First-principles data

Task: estimate the DFT (LDA) result for PbZnTe2 (R3m) (biaxially strained by +1% in the (0001) plane).
Answer: hole effective mass (harmonic mean over directions) 0.283 m0, E(ε) − E(0) 1.029 meV/atom and mean in-plane stress (negative in compression) 0.484 GPa